DFT results

bare Co(0001) surface, Cl atom (in Cl3Mo; bonded to Mo, and to Co of the surface; one of 2 alike) of the adsorbed product of the step MoCl4* → MoCl3* + Cl* (earlier: MoCl5 dissociates at its bond to Cl), coverage 1.19 per nm²
functional: r2SCAN ΔSCF on r2SCAN+rVV10 geometries
remark: its lab check passed, but had no case like this; the product may have lower forms
Cl 2p3/2 binding energy (referenced to the Fermi level, calibrated to one measured line): 198.44 eV

rutile TiO2 with 1 Ge for Ti in 8 formula units, (101) film clamped to the lattice of SnO2, space group P1, the ideal rutile cell's axes
functional: r2SCAN+rVV10
remark: not checked against measurements
unit cell parameter a: 4.736 Å
length of lattice vector b: 4.747 Å
c-axis lattice constant: 2.923 Å
formula unit volume Vfu: 32.79 Å3
max. cell-angle deviation from 90°: 3.8 °

[MoO4]²⁻(aq) + C6H6O2(aq) ⇌ [MoO3(C6H4O2)]²⁻(aq) + H2O, ligand, in any protonation state: catecholate
functional: r2SCAN-D4/SMD//B3LYP-D4 with 12 explicit outer waters
remark: not checked against measurements, and ωB97M-V/SMD's mean absolute error on binding constants is 1.8 log units
decadic logarithm of Keq at 25 °C: -0.6

amorphous In-Ga-Zn oxide (In:Ga:Zn = 3:1:1), In atom (bonded to 5 O; 3.26 Å from the defect) at an O vacancy holding two H (charge 0; as two H on metals; the missing O was bonded to 3 In and 1 Ga; nearest metals Ga at 1.8 Å, In at 2.3 Å, In at 2.7 Å, In at 2.7 Å and In at 3.4 Å)
functional: r²SCAN
remark: not checked against measurements; a learned potential made the glass; with the core hole its sign may differ
initial-state contribution to the In 1s binding energy shift from the average over In atoms in the defect-free film: -0.22 eV
initial-state In 1s core-level binding energy shift relative to the same atom in the defect-free structure: -0.22 eV

reaction Rh(cod)(Cp)* + O* → Rh(Cp)* + cyclo[CH(O)CH2CH2CHCHCH2CH2CH]* on Rh(111), cod: 1,5-cyclooctadiene
functional: optB88-vdW//rev-vdW-DF2
remark: this method puts whole depositions too far uphill
ΔE of reaction with adsorbates at infinite separation: -0.69 eV

the reaction CHNH2* → NH2* + CH* on Mo3Si(110)
functional: non-spin-polarized r2SCAN+rVV10//rev-vdW-DF2
remark: the same calculation in rev-vdW-DF2 missed its lab check; these minima needn't be the lowest
ETS − E_min, with min the local minimum just before the transition state: 0.198 eV
reverse activation energy relative to the adjacent product-side local minimum: 1.652 eV

Nb-doped InGaZnO4 (R3m, 6.25% of Zn sites, 7.7×10²⁰ cm⁻³), crystal with Ga and Zn in separate layers, periodic array of neutral dopants, at the undoped r2SCAN lattice, no spin-orbit coupling
functional: LAK on r2SCAN geometries
remark: not checked against measurements; dopant states pin the Fermi level, so the carrier count is an estimate
Fermi level relative to the conduction band minimum in the rigid-band model of the undoped host with the same number of electrons: 1.155 eV
density of states at the Fermi energy for a rigid-band model of the pristine host with equal electron density: 1.8e+21 per eV per cm³

aqueous cleavage of the Si-O bond of Si(C2H5)(OH)2-OSiH3 (a cluster model of a low-k film or a silane's monolayer) by acid hydrolysis with H3O⁺, 3 further explicit waters, etchant at 1 mol/L, associative path
functional: PBE0-D3(BJ)/SMD//B3LYP-D4
remark: this method missed its lab check; the change with temperature is unreliable; probably too high, as the hydronium must stay beside the bond
base-10 logarithm of the per-bond Eyring rate in s⁻¹ at 80 °C and an etchant concentration of 1 mol L⁻¹: -2.3
base-10 logarithm of the per-bond Eyring rate in s⁻¹ at 160 °C and an etchant concentration of 1 mol L⁻¹: -1.4

clean AlN(10-10), surface Al atom (bonded to 3 N, and to O of the adsorbate; 0.1 Å above the adsorbate-free surface's top heavy atom) beside reacted EtOH (split into C2H5O (on Al) and H (on N)), coverage 1.08 per nm²
functional: r2SCAN ΔSCF on r2SCAN+rVV10 geometries
remark: its lab check passed, but had no case like this; other products may be lower
XPS chemical shift of Al 2p3/2 from the substrate component: 0.37 eV
initial-state term of ΔEB(Al 2p3/2) relative to the substrate line: 0.03 eV
final-state term of ΔEB(Al 2p3/2) relative to the substrate peak: 0.34 eV

non-crystalline In–Ga–Zn oxide with [In]:[Ga]:[Zn] = 1:2:1, O atom (bonded to 2 Ga and 1 Zn; 3.55 Å from the defect) at an O vacancy (charge +2; the missing O was bonded to 1 In and 2 Ga; nearest metals Ga at 2.0 Å, In at 2.4 Å, Ga at 2.6 Å, Zn at 2.6 Å and In at 3.2 Å)
functional: HSE06 on r2SCAN geometries
remark: such values missed their lab check; a learned potential made the glass; includes a lasting rearrangement of the glass
NQCC C_Q for ¹⁷O: 5.40 MHz

c-BN, N-site O, charge +1, no free-carrier scattering, 1e20 defects/cm³
functional: PBEsol (partly with r2SCAN force constants) + T-matrix and Boltzmann transport
remark: the same calculation in r2SCAN missed its lab check on dopants that give free carriers; the defect's scattering is probably a little low
lattice thermal conductivity at 300 K with defect scattering from force-constant changes only: 721 W/mK

fluorine-passivated α-Al2O3(0001) with 15.3 fluorine atoms per nm², reaction AlH* + F* + SiH4(g) → AlH2* + SiH3F(g) at a top Al atom (originally bonded to 3 O and 3 F), 1.37 nm² cell
functional: ωB97M-V//r2SCAN+rVV10
remark: not checked against measurements
ligand uptake energy (negative = exothermic): 1.01 eV

elementary step SiCl(CH3)2* + * → SiClCH3* + CH3* on Cu(111)
functional: r2SCAN+rVV10//rev-vdW-DF2
remark: the same calculation in rev-vdW-DF2 missed its lab check
forward activation barrier from the adsorbed reactant: 1.17 eV

rutile TiO2 with 1 Ti replaced by Ge in a supercell of 8 formula units, (110) film at +2% biaxial strain, space group C2/m, the ideal rutile cell's axes a ≤ b
functional: r2SCAN+rVV10
remark: not checked against measurements; functionals disagree on whether it's polar; for one orientation of the dopants; the soft mode is very sensitive to the pseudopotentials; undoped rutile TiO2 comes out much too soft; includes local shifts around the defects
ionic polarization calculated from formal charges: 0.0 μC/cm2

wurtzite ZnO with Li on 25% of the cation sites and B on 25% of the cation sites, stress-free, one quasi-random Zn24Li12B12O48 cell, single domain
functional: r²SCAN
remark: not checked against measurements
elastic tensor component C11: 151 GPa
elastic tensor component C12: 72 GPa
elastic tensor component C13: 60 GPa
elastic tensor component C33: 120 GPa
elastic tensor component C44: 41 GPa

GaP, Ga-site Na, charge -2, no free-carrier scattering, 1e20 defects/cm³
functional: r2SCAN + T-matrix and Boltzmann transport
remark: this method missed its lab check on dopants that give free carriers
average mass-only phonon-defect scattering rate at 0.5 THz: 0.0040 ns⁻¹
average mass-only phonon-defect scattering rate at 1 THz: 0.068 ns⁻¹
average mass-only phonon-defect scattering rate at 1.5 THz: 0.37 ns⁻¹
average mass-only phonon-defect scattering rate at 2 THz: 1.4 ns⁻¹
average mass-only phonon-defect scattering rate at 3 THz: 13 ns⁻¹

Al-doped, O-deficient tetragonal HfO2 (P42/nmc) with Al on 12.5% of cation sites and compensating vacancies on 3.12% of O sites, clamped to the polar phase's (001) plane at +2% biaxial strain, in its own lowest orientation, one quasi-random Hf28Al4O62 cell
functional: LDA
remark: not checked against measurements; the tetragonal cell is distorted, and is tetragonal only on average
average ion-clamped dielectric constant ε∞: 4.83

water-induced Si–O bond scission in aqueous Si(OH)2F-OSiH3 (a molecular model of SiO2), 3 further explicit waters, in pure water, associative path
functional: ωB97M-V/SMD//B3LYP-D4
remark: this method missed its lab check
electronic energy of the third intermediate (an adduct) with respect to the isolated reactants: -9.2 kJ mol⁻¹
ΔE_elec of TS4 (Si–O cleavage) vs. separated reactants: -6.9 kJ mol⁻¹
relative electronic energy of the product complex (separated reactants set to zero): -30.4 kJ mol⁻¹

Ge-F cleavage by HCl(aq) in Ge(OH)3-F, 3 further explicit waters, etchant at 1 mol/L, its parts already together, associative path
functional: DLPNO-CCSD(T)/CBS//B3LYP-D4 plus ωB97M-V/SMD solvation
remark: this method missed its lab check
activation free energy at 25 °C (largest rise from the reactants or any earlier minimum): 35.6 kJ mol⁻¹
base-10 logarithm of the per-bond Eyring rate in s⁻¹ at 25 °C and a pre-associated etchant concentration of 1 mol L⁻¹: 6.6

perovskite BaTiO3:Sn (5 Sn_Ti per 8 f.u.), one quasi-random cell, stress-free, space group Amm2, pseudocubic axes a ≤ b ≤ c
functional: r2SCAN+rVV10
remark: not checked against measurements
unit cell parameter a: 4.057 Å
length of lattice vector b: 4.091 Å
c-axis lattice constant: 4.091 Å
formula unit volume Vfu: 67.89 Å3
average bond angle at anions shared by neighboring octahedra: 177.2 °
max. cell-angle deviation from 90°: 0.1 °

Au atom occupying an W site in amorphous W2C, mean over sites
functional: RPBE on r2SCAN geometries
remark: not checked against measurements; a learned potential made the glass
ΔE_sub, reference: bulk Au, bulk W: 1.53 eV

zinc-blende BP (#216), P-site C, charge -1, no free-carrier scattering, 1e20 defects/cm³
functional: HSE06 (partly with r2SCAN force constants) + T-matrix and Boltzmann transport
remark: the same calculation in r2SCAN missed its lab check on dopants that give free carriers; from a small supercell, whose images affect the defect strongly
lattice contribution to thermal conductivity at 300 K including boundary scattering with Lb = 20 nm: 31.3 W/mK
lattice contribution to thermal conductivity at 300 K including boundary scattering with Lb = 100 nm: 87.5 W/mK
lattice contribution to thermal conductivity at 300 K including boundary scattering with Lb = 1000 nm: 218 W/mK

reaction AlH2(Me-amd)* → AlH(Me-amd)* + H* on Ir(111), Me-amd: N,N'-dimethylacetamidinate
functional: rev-vdW-DF2
remark: this method missed its lab check; a bond is so stretched that an adsorbate may be little more than its pieces
forward activation barrier from the adsorbed reactant: 0.10 eV

aminated (001) surface of monoclinic HfO2 with 3.8 bridging NH2 and 3.8 bridging OH groups per nm², C atom (in C5H7O2; bonded to 3 H and C; one of 2 alike) of reacted acetylacetone (enol) (split into C5H7O2 (on Hf) and H (on N)), coverage 0.95 per nm²
functional: r2SCAN+rVV10
remark: the surface is metastable, as it has a lower form; other products may be lower
C–H bond length: 1.09 Å
bond distance R(C–C): 1.50 Å
vertical offset Δz from the highest non-H atom of the pre-adsorption surface: 1.9 Å

pristine (001) facet of monoclinic-phase WO3, ordered monolayer of the sulfonic acid C18H38O3S (R-SO3H → RSO3* + H*, R = octadecyl, H* on a surface anion), 3.69 molecules per nm², 2 per cell
functional: BEEF-vdW on rev-vdW-DF2 geometries
remark: not checked against measurements
energy change per molecule on reaction of the gas with the uncoated surface (negative if energy is released): -1.93 eV

a-InGaZnO4 cooled at a rate of 3 × 10¹² K/s, Ga atom (neighbours O at 1.82, 1.82 and 1.85 Å; nearest metal Ga at 2.90 Å; 2.4 Å from the defect) at an O vacancy holding one H (charge 0; as H on metal; the missing O was bonded to 1 In, 1 Ga and 1 Zn; nearest metals Zn at 1.7 Å, In at 2.0 Å, Ga at 2.4 Å, Ga at 3.4 Å and Ga at 3.6 Å)
functional: HSE06 on r2SCAN geometries
remark: a learned potential made the glass; this form is never the stable one in HSE06
Ns↑ − Ns↓ in the atom's PAW sphere: 0.040 electrons
p-electron spin moment of the atom within its PAW sphere: 0.065 electrons
nd↑ − nd↓ in the atom's PAW sphere: 0.019 electrons

gaseous InI2, name: indium diiodide
functional: binary-encounter-Bethe (BEB) theory on Hartree-Fock orbitals with an ωB97M-V threshold
remark: not checked against measurements
total electron-impact ionization cross section at the peak: 14.5 Å²
electron energy E_max at peak ionization cross section: 56 eV

interstitial H in amorphous In-Ga-Zn oxide (In:Ga:Zn = 3:2:1), mean over 9 sites with 2 In around the site, Fermi level at the conduction band minimum, against ½H2
functional: HSE06
remark: a learned potential made the glass; not checked against measurements
energy of formation at charge -1, taking only the hydride form for charge -1: 1.31 eV

3-atom iridium cluster on the (110) surface of silicon, each top Si atom capped by one H, lowest form found, including any reaction with the surface
functional: rev-vdW-DF2
remark: the same calculation in r2SCAN+rVV10 missed its lab check; it reacts with the surface, and a lower structure may well be missing
Eb = [n E_adatom/slab − E_cluster/slab − (n − 1) E_slab]/n: 1.06 eV
E_form per atom (vs. bulk metal): 1.04 eV
energy released per atom on forming the adsorbed cluster from free gas-phase atoms (positive if exothermic): 6.67 eV

wurtzite Al0.75Sc0.25N with 8.33% La on the cation sublattice, (0001) film at 0% biaxial strain, one quasi-random Al32Sc12La4N48 cell, single domain
functional: PBEsol
remark: the same calculation in r2SCAN+rVV10 missed its lab check
effective piezoelectric coefficient d33,f of a clamped film along the film normal: 11.58 pm/V

rutile SnO2, Pt at an interstitial site
functional: HSE06
remark: a further charge may be stable; a lower state may be missing; this method missed its lab check
most positive stable charge: 4 e
lowest stable charge state: 0.00 e

GaN, N-site Si, net spin 1 μB at charge +2 and 2 μB at charge +1, in a metastable form at charge +1
functional: DD-r2SCAN
remark: it has rearranged away from the named sites; one charge is never the lowest (negative U); the same atoms are lower as another defect; such values missed their lab check
vertical photoluminescence energy for electron capture at charge +2: 0.29 eV
vertical absorption energy for exciting an electron from the defect at charge +1 to the conduction band: 1.83 eV
classical (Franck-Condon) emission energy for radiative hole capture at charge +1: 1.86 eV
vertical optical transition energy for hole ionization at q = +2: 3.40 eV